Computed values

At the HSE level, the HfTa$_{4}$Nb$_{5}$(101) surface (space group P4/mmm, No. 123) (9.7 Å thin film) shows a N(E) within ~0.2 eV of E$_{F}$ of 0.834 states/eV per atom. According to HSE, the WMo$_{2}$O$_{6}$(001) surface (space group P4$_{2}$/mnm, No. 136) (4.0 Å thin film) (remark: doubtful: it includes the strain energy of another functional's geometry) has a surface energy of 1.5 J/m2. At the r²SCAN level, Ti$_{3}$GaC (space group P4/mbm, No. 127) shows a formation energy from the elements of -0.7 eV per atom. According to MACE-MPA-0+D3(BJ) (machine-learned potential), Hg4TeSO8 (space group P2) has a modulus of rigidity (Hill average) of 11.33 GPa, a VRH-averaged elastic modulus E of 30.86 GPa, a largest normal-mode wavenumber at the simulation cell's Brillouin-zone center of 1124 1/cm, an enthalpy of mixing ΔH$_{mix}$ from the P2/c end members Hg$_{2}$SO$_{4}$ and Hg$_{2}$TeO$_{4}$ of 9.201 meV/atom and a VRH Poisson's ratio of 0.362. At the HSE level, the point defect $\mathrm{Ru_{Zn}}$ in ZnTe (1 out of 16) (remark: doubtful: it includes the strain energy of another functional's geometry) shows a substitution energy of 2.8 eV. At the RPA@r2SCAN level, Ni$_{8}$B$_{3}$C (space group P422, No. 89) shows a formation energy from the elements of 0.0 eV per atom. According to r²SCAN, Mo$_{2}$VO$_{6}$ (space group P4$_{2}$/mnm, No. 136) has a mean atomic volume of 11 Å³/atom. According to TM, the point defect $\mathrm{P_{Pb}}$ in tetragonal PbTiO$_{3}$ (1 out of 8) has a calculated max. energy gap near E$_{F}$ of 1.852 eV and a calculated E$_{LUMO}$ − E$_{HOMO}$ of 0.070 eV.